Computed values

wolframite-type NiMoO$_{4}$, titanium dopant on a molybdenum site, 1 of 8 replaced; r2SCAN0 (remark: not the ground state); theoretical HOMO-LUMO gap: 1.850 eV; net μ$_{spin}$ per cell: 14 Bohr magnetons; maximum local spin moment: 1.758 Bohr magnetons